DFT results

Calculations on the Te_Sb defect (site 2 of 2) in monoclinic Y5ScSb6 (C2/m, monoclinic) (1 in 18) with HSE yield a substitution energy of -0.79 eV.

Calculations on rhombohedral Mg2YPd4Al (R-3m, rhombohedral) with GGA-PBEsol yield a K0 of 110 GPa.

Calculations on a tetragonal Pd7InSb2(100) slab (I4/mmm, tetragonal) (8.0 Å film) with SOGGA (remark: doubtful: it includes the strain energy of another functional's geometry) yield a γ_surf of 1.34 J m⁻².

Calculations on monoclinic Bi2SSeTe (P21/m, monoclinic) with rev-vdW-DF2 yield a volume per atom of 30.5 A^3/atom.

Calculations on tetragonal Sc3CuAl2 (P4/mmm, tetragonal) with r²SCAN-L yield a calculated band gap Eg of 0.00 eV.

Calculations on the (100) surface of Ir2Si (Pnma) (7.9 Å film) with r²SCAN yield a mean distance to the closest neighbouring atom of 2.396 Å, a separation of the film's two opposite outermost atomic planes of 6.814 Å and a shortest interatomic distance of 2.310 Å.

With PET-OMat-S (machine-learned potential), we obtain for Ta2W3Mo4 (P-3m1) a formation energy per atom of -0.12 eV atom⁻¹.

With OFR2, we obtain for tetragonal Ir2MgAl (P4/mmm, tetragonal) a mean density of states in a window of roughly ±0.4 eV centred on EF of 0.363 states/eV per atom.

Calculations on Pt substituting for Ru in Ta2Ru (P-3m1) (1 in 12) with GGA-PBEsol yield a mean density of states in a window of roughly ±0.4 eV centred on EF of 0.610 states/eV per atom.

With BLYP, we obtain for a tetragonal V8Ru(101) slab (I4/mmm, tetragonal) (5.6 Å film) (remark: doubtful: it includes the strain energy of another functional's geometry) a γ_surf of 2.33 J m⁻².

Calculations on the neutral Va_H defect in tetragonal KCuH2 (I-42d, tetragonal) (32-atom cell) with GGA-PBEsol yield a cell spin magnetic moment of 0.926 μ_B and a largest single-site spin moment (m_max) of 0.062 μ_B.

With LDA, we obtain for an orthorhombic Ni3Sn2Sb(100) slab (Cmcm, orthorhombic) (11.8 Å film) a calculated band gap Eg of 0.00 eV.

Calculations on a tetragonal TaWGe2Si2(110) slab (P4/mmm, tetragonal) (6.9 Å film) with GGA-PBEsol yield a calculated band gap Eg of 0.00 eV.

Calculations on the (110) surface of Ag7Cu3 (P4/mmm) (8.1 Å film) with r²SCAN yield a γ_surf of 1.14 J m⁻².

With GGA-PBEsol, we obtain for orthorhombic Zr2TiIr2In3 (Amm2, orthorhombic) a mean density of states in a window of roughly ±0.2 eV centred on EF of 0.396 states/eV per atom, a polycrystalline shear modulus in the Voigt-Reuss-Hill approximation of 61.46 GPa, an E_VRH of 161.0 GPa, a νH of 0.310, a longitudinal wave speed cL in a polycrystal of 4.604 km/s and an isotropic aggregate VS of 2.415 km/s.

With MS1, we obtain for Ag5Al3 (R3m) (remark: doubtful) a mean density of states in a window of roughly ±0.4 eV centred on EF of 0.277 states/eV per atom.